[r2SCAN meta-GGA] sulfur volume diffusion in crystalline fcc gold (remark: this method missed its lab check): migration energy of the substitutional sulfur–gold vacancy complex = 0.50 eV, migration barrier of the S interstitial or interstitialcy = 0.35 eV